r2SCAN+rVV10 run on uncovered (0001) face of cobalt, surface Co atom (bonded to 9 Co, and to Ti of the adsorbate; 0.1 Å below the adsorbate-free surface's top heavy atom) beside the adsorbed product of the step TiCl4 → TiCl3* + Cl*, surface coverage 1.19 nm⁻² (remark: the product may have lower forms) finished: shortest Co–Co bond length = 2.33 Å, longest Co-Co bond distance = 2.49 Å, distance from surface Co to the bonded Ti atom of the adsorbate = 2.14 Å